First-principles data

Calculations on ordered NiHf0.5Zr0.5S3 (Fdd2) with r²SCAN+rVV10 yield a maximum local magnetic moment of 1.36 μ_B, a magnetisation μ_0M of 0.00 T and an E(lowest non-FM order) − E(FM) of -132 meV per magnetic atom.
Calculations on Sc6MnNi (Amm2) with r²SCAN (remark: the magnetic order is undecided) yield a maximum local magnetic moment of 3.92 μ_B, a magnetisation μ_0M of 0.00 T, an abs(P(E_F)) of 0.00 % and an E(lowest non-FM order) − E(FM) of -69 meV per magnetic atom.
With r²SCAN, we obtain for Na3Os5Pb2 (P-3m1) a maximum local magnetic moment of 1.13 μ_B, a magnetisation μ_0M of 0.00 T, an abs(P(E_F)) of 0.00 % and an E(lowest non-FM order) − E(FM) of -10 meV per magnetic atom.
Calculations on Fe2Zn2C (P-3m1) with r²SCAN yield a maximum local magnetic moment of 1.62 μ_B, a magnetisation μ_0M of 0.66 T, an abs(P(E_F)) of 14 % and an E(lowest non-FM order) − E(FM) of 21 meV per magnetic atom.
Calculations on Co3O2F4 (P21) with r²SCAN yield a maximum local magnetic moment of 2.64 μ_B, a magnetisation μ_0M of 0.00 T and an E(lowest non-FM order) − E(FM) of -195 meV per magnetic atom.
Calculations on Ba3Mo2O8 (C2) with r²SCAN+U yield a maximum local magnetic moment of 0.42 μ_B, a magnetisation μ_0M of 0.00 T and an E(lowest non-FM order) − E(FM) of -1 meV per magnetic atom.
Calculations on Be4Al5V3O16 (Pmn21) with r²SCAN+U (remark: the magnetic order is undecided) yield a maximum local magnetic moment of 1.56 μ_B, a magnetisation μ_0M of 0.10 T and an E(lowest non-FM order) − E(FM) of -1 meV per magnetic atom.
With r²SCAN, we obtain for Ti3VN4 (Pm-3m) a maximum local magnetic moment of 1.53 μ_B, a magnetisation μ_0M of 0.00 T, an abs(P(E_F)) of 0.00 % and an E(lowest non-FM order) − E(FM) of -223 meV per magnetic atom.
With r²SCAN, we obtain for TaMoCrC (P4/nmm) a maximum local magnetic moment of 2.12 μ_B, a magnetisation μ_0M of 0.00 T and an abs(P(E_F)) of 0.00 %.
With r²SCAN, we obtain for Ge2RuO6 (P-31m) (remark: the magnetic order is undecided) a maximum local magnetic moment of 1.12 μ_B and a magnetisation μ_0M of 0.00 T.
With HSEsol, we obtain for Rb2PaCl6 (Fm-3m) a maximum local magnetic moment of 0.89 μ_B, a magnetisation μ_0M of 0.04 T and an E(lowest non-FM order) − E(FM) of 0.0 meV per magnetic atom.
Calculations on CaCu3O4 (P4/mmm) with r²SCAN+U+rVV10 yield a maximum local magnetic moment of 0.68 μ_B, a magnetisation μ_0M of 0.00 T and an E(lowest non-FM order) − E(FM) of -117 meV per magnetic atom.
With r²SCAN, we obtain for Ba2V2Se5 (I4/mmm) a maximum local magnetic moment of 2.02 μ_B, a magnetisation μ_0M of 0.20 T, an abs(P(E_F)) of 1 % and an E(lowest non-FM order) − E(FM) of 27 meV per magnetic atom.
With r²SCAN+rVV10, we obtain for V3Se4 (C2/m) a maximum local magnetic moment of 1.97 μ_B, a magnetisation μ_0M of 0.00 T, an abs(P(E_F)) of 0.00 % and an E(lowest non-FM order) − E(FM) of -60 meV per magnetic atom.
With r²SCAN, we obtain for CaTiRhAgBi3 (Pmm2) a maximum local magnetic moment of 0.80 μ_B, a magnetisation μ_0M of 0.00 T, an abs(P(E_F)) of 0.00 % and an E(lowest non-FM order) − E(FM) of -14 meV per magnetic atom.
With r²SCAN, we obtain for Sr2RuIO6 (P-1) (remark: the magnetic order is undecided) a maximum local magnetic moment of 1.30 μ_B, a magnetisation μ_0M of 0.08 T, an abs(P(E_F)) of 71 % and an E(lowest non-FM order) − E(FM) of -45 meV per magnetic atom.